Simulation summary

amorphous In-Ga-Zn oxide (In:Ga:Zn = 2:1:3), O atom (bonded to 2 In and 2 Zn; 3.20 Å from the defect) at an O vacancy holding one H (charge -1; as H on metal; the missing O was bonded to 1 In, 2 Ga and 1 Zn; nearest metals Ga at 1.3 Å, In at 1.7 Å, Zn at 2.7 Å, Ga at 3.1 Å and Zn at 3.3 Å); LAK on r2SCAN geometries (remark: such values missed their lab check; a learned potential made the glass; metals trap two of the electrons, and in HSE06 such forms are almost never as stable as charge +1); NQCC C_Q for ¹⁷O 2.83 MHz
low-density a-InGaZnO4 model with ρ = 5.53 g·cm⁻³, O atom (bonded to 1 In, 1 Ga and 1 Zn; 3.85 Å from the defect) at interstitial H (charge -1; as a hydroxyl; nearest metals Ga at 2.3 Å, Zn at 2.6 Å, In at 2.8 Å, In at 2.8 Å and Zn at 2.9 Å); HSE06 on r2SCAN geometries (remark: such values missed their lab check; a learned potential made the glass; it may ionize in a larger cell; metals trap two of the electrons, and in HSE06 such forms are almost never as stable as charge +1; includes a lasting rearrangement of the glass); NQCC C_Q for ¹⁷O 5.71 MHz
In-Ga-Zn oxide (amorphous, 1:3:2 metal atomic ratio), O atom (bonded to 2 Ga and 1 Zn at 1.82 to 2.00 Å) (the higher in coupling of 2 such), defect-free quenched configuration #7; LAK on r2SCAN geometries (remark: such values missed their lab check; a learned potential made the glass); NQCC C_Q for ¹⁷O 5.23 MHz
amorphous form of In2O3, O atom (bonded to 4 In; 2.83 Å from the defect) at an O vacancy holding two H (charge +2; as one H on metal and a hydroxyl; the missing O was bonded to 4 In; nearest metals In at 1.9 Å, In at 2.2 Å, In at 2.3 Å, In at 2.5 Å and In at 3.7 Å); LAK on r2SCAN geometries (remark: such values missed their lab check; a learned potential made the glass; the sign means little, as η is near 1); NQCC C_Q for ¹⁷O 2.70 MHz
amorphous ternary oxide containing indium and zinc in a mole ratio of 1 to 5, O atom (bonded to 4 Zn; 2.49 Å from the defect) at interstitial H (charge -1; as H on metal; nearest metals Zn at 1.6 Å, Zn at 1.9 Å, Zn at 2.4 Å, Zn at 2.4 Å and Zn at 2.9 Å); HSE06 on r2SCAN geometries (remark: such values missed their lab check; a learned potential made the glass; usually not the lowest form at this charge); NQCC C_Q for ¹⁷O 0.98 MHz
amorphous In-Ga-Zn oxide (In:Ga:Zn = 10:1:1), O atom (bonded to 3 In and 1 Zn; 2.75 Å from the defect) at an O vacancy holding one H (charge +1; as H on metal; the missing O was bonded to 3 In and 1 Zn; nearest metals In at 2.1 Å, In at 2.2 Å, Zn at 2.4 Å, In at 2.8 Å and In at 3.4 Å); DFT (r2SCAN) (remark: such values missed their lab check; a learned potential made the glass); NQCC C_Q for ¹⁷O 1.82 MHz; electric field gradient asymmetry parameter 0.38
amorphous ternary oxide containing indium and gallium in a mole ratio of 1 to 1, O atom (bonded to 3 In and 1 Ga; 3.20 Å from the defect) at interstitial H (charge -1; as a hydroxyl; nearest metals Ga at 2.3 Å, In at 2.5 Å, In at 2.7 Å, In at 2.7 Å and In at 2.9 Å); HSE06 on r2SCAN geometries (remark: such values missed their lab check; a learned potential made the glass; metals trap two of the electrons, and in HSE06 such forms are almost never as stable as charge +1); NQCC C_Q for ¹⁷O 3.96 MHz
amorphous ternary oxide containing indium and gallium in a mole ratio of 2 to 1, O atom (bonded to 3 In and 1 Ga; 3.99 Å from the defect) at interstitial H (charge +1; as a hydroxyl; nearest metals In at 2.4 Å, In at 2.6 Å, In at 2.7 Å, In at 2.7 Å and Ga at 2.9 Å); HSE06 on r2SCAN geometries (remark: such values missed their lab check; a learned potential made the glass); NQCC C_Q for ¹⁷O -1.70 MHz